First-principles data

| Crystal | Space group | Theory | Electron effective mass m* [mₑ] |
|---|---|---|---|
| trigonal RbHgInBr6 | No. 149 | TASK | 1.19 |